* CrWN2 (Cm, No. 8), (001)-plane biaxial strain: -2.25%, cell clamped out of plane: hybrid DFT (HSE06) calculated VBM–CBM gap 0.00 eV
* RbIn2TiCl6 (R3, No. 146), +0.75% (0001) biaxial strain: PBEsol+DMFT calculated VBM–CBM gap 0.79 eV
* ScRhPtSn (I-4m2), +4.5% biaxial strain in the (110) plane: vdW-DF-cx calculated VBM–CBM gap 0.00 eV
* TiSeHBr (R3m, No. 160): HSE06+D3(BJ) calculated VBM–CBM gap 1.80 eV
* HfMo6P4 (P-6m2, No. 187), P = 3 GPa: DFT (PBEsol) calculated VBM–CBM gap 0.00 eV
* Ni3CuAl2 (P3m1, No. 156), -1.2% (11-20) biaxial strain: HISS calculated VBM–CBM gap 0.00 eV
* MgLa3Ru (Pm-3m, No. 221): MS1 calculated VBM–CBM gap 0.00 eV
* CsZn2I5 (C2, No. 5): SCAN calculated VBM–CBM gap 3.63 eV
* HfZrIr6B (F-43m), -1.5% biaxial strain in the (001) plane: BEEF-vdW calculated VBM–CBM gap 0.00 eV
* baddeleyite-type HfO2, -0.75% (001) biaxial strain: HSE06@PBE calculated VBM–CBM gap 5.89 eV [lab value: unstrained HfO2 (monoclinic, P21/c): band gap = 6.0 eV (approximate)]
* Cd6ZnS2Se5 (R3m, No. 160): MS0 calculated VBM–CBM gap 1.07 eV
* CaSnBr4 (C2/m, No. 12): rev-vdW-DF2 calculated VBM–CBM gap 2.46 eV